BiB2O4F (P32), Bi vacancy by HSE06 => ε(−1/−3) − Ev 2.03 eV, Ec − ε(−1/−3) 3.92 eV
CaHfS3 (Pnma), hafnium vacancy by r²SCAN with HSE06 band edges (remark: further charges may be stable) => ε(+4/+2) − Ev 0.21 eV, Ec − ε(+4/+2) 2.13 eV, ε(+2/0) − Ev 0.52 eV, Ec − ε(+2/0) 1.82 eV, ε(0/−4) − Ev 1.13 eV, Ec − ε(0/−4) 1.21 eV
4H-SiC (P63mc), magnesium substituting for silicon paired with a carbon self-interstitial by r²SCAN (remark: Mg_Si–C_i(+2) can rearrange into a lower defect; Mg_Si–C_i can rearrange into a lower defect) => ε(+2/+1) − Ev 0.56 eV
Ba2GaNbO6 (Fm-3m), niobium antisite on the gallium site by HSE06 => ε(+2/+1) − Ev 3.69 eV, Ec − ε(+2/+1) 1.12 eV, ε(+1/0) − Ev 3.90 eV, Ec − ε(+1/0) 0.91 eV, ε(0/−1) − Ev 3.98 eV, Ec − ε(0/−1) 0.83 eV